{"compound": "(010) ordered Si₀.₅Sn₀.₅ surface", "space_group": "Cm, monoclinic", "system": "4.2-Å-thick slab passivated with hydrogen", "method": "GGA-PBEsol", "nucleus-to-nucleus film thickness excluding hydrogen atoms [angstrom]": 2.377, "shortest distance between non-H atoms [angstrom]": 2.334}
{"compound": "C", "space_group": "Fd-3m", "system": "(111) surface, 14.4 Å film, hydrogen-capped", "method": "GGA-PBE", "nucleus-to-nucleus film thickness excluding hydrogen atoms [angstrom]": 12.85, "shortest distance between non-H atoms [angstrom]": 1.538}
{"compound": "(100) ordered Si₀.₅Ge₀.₅ surface", "space_group": "Iba2, orthorhombic", "system": "6.8-Å-thick slab passivated with hydrogen", "method": "r²SCAN", "nucleus-to-nucleus film thickness excluding hydrogen atoms [angstrom]": 4.558, "shortest distance between non-H atoms [angstrom]": 2.347}
{"compound": "GeSi3", "space_group": "Pmc21", "system": "(010) surface, 13.4 Å film, hydrogen-capped", "method": "r²SCAN", "nucleus-to-nucleus film thickness excluding hydrogen atoms [angstrom]": 11.07, "shortest distance between non-H atoms [angstrom]": 2.347}